{"formula": "reaction NiO(Cp)* → NiO* + (Cp)* on Ni(111)", "xc": "rev-vdW-DF2", "Ni-C distance in the transition state (breaking bond) [Å]": 2.97, "magnitude of the transition state's imaginary frequency (rigid slab) [cm-1]": 48, "net Bader charge on the adsorbate in the transition state [e]": -0.94, "zero-point correction to the forward barrier [eV]": -0.02}
{"formula": "the reaction Ni(CO)* → Ni* + CO* on Al/Ni-terminated NiAl(110)", "xc": "rev-vdW-DF2", "Ni-C distance in the transition state (breaking bond) [Å]": 2.75, "magnitude of the transition state's imaginary frequency (rigid slab) [cm-1]": 142, "net Bader charge on the adsorbate in the transition state [e]": -1.00, "zero-point correction to the forward barrier [eV]": -0.02}